DFT results

[MACE-MPA-0+D3(BJ) (machine-learned potential)] Zn4GeSi3As8 (space group P-4) (remark: without LO-TO splitting): top optical phonon = 391 cm⁻¹
[PBE] Al3As2Sb (space group I-4m2), -2% biaxial strain in the (001) plane (remark: without LO-TO splitting): top optical phonon = 370 cm⁻¹
[MACE-MPA-0 (machine-learned potential)] TaAsO (space group P21/c) (remark: without LO-TO splitting): top optical phonon = 440 cm⁻¹
[GFN1-xTB (tight binding)] In4GaAlN6 (space group P3m1) (remark: without LO-TO splitting): top optical phonon = 512 cm⁻¹
[PET-MAD-S 1.6 (machine-learned potential)] Ta3Zr2C5 (space group I4/mmm) (remark: without LO-TO splitting): top optical phonon = 618 cm⁻¹
[PET-MAD-S 1.6 (machine-learned potential)] HgGa5 (space group P-6m2) (remark: without LO-TO splitting): top optical phonon = 150 cm⁻¹
[PBEsol] Ga2AlN2Sb (space group Imm2) (remark: without LO-TO splitting): top optical phonon = 722 cm⁻¹
[PBE] RhPt2 (space group P-3m1), under biaxial strain of +1.5% in the (0001) plane (remark: without LO-TO splitting): top optical phonon = 197 cm⁻¹
[PET-MAD-S 1.6 (machine-learned potential)] ordered In0.125Al0.875P (space group R3m) (remark: without LO-TO splitting): top optical phonon = 478 cm⁻¹
[PET-OMAD-S (machine-learned potential)] ScInN2 (space group C2/m) (remark: without LO-TO splitting): top optical phonon = 587 cm⁻¹
[MACE-MPA-0 (machine-learned potential)] Mg2SnTiO6 (space group Pmm2) (remark: without LO-TO splitting): top optical phonon = 860 cm⁻¹
[MACE-MPA-0 (machine-learned potential)] Au2HgInSn (space group P-6m2) (remark: without LO-TO splitting): top optical phonon = 123 cm⁻¹
[SevenNet-l3i5 (machine-learned potential)] Li6AsO5Cl (space group F-43m) (remark: without LO-TO splitting): top optical phonon = 790 cm⁻¹
[GFN1-xTB (tight binding)] InGaAs2 (space group P3m1) (remark: without LO-TO splitting): top optical phonon = 254 cm⁻¹
[PET-MAD-S 1.6 (machine-learned potential)] anti-CdI2-type tantalum hemicarbide, under biaxial strain of -1% in the (0001) plane (remark: without LO-TO splitting): top optical phonon = 614 cm⁻¹
[WC] ordered Cd0.5Hg0.5S (space group R3m) (remark: without LO-TO splitting): top optical phonon = 311 cm⁻¹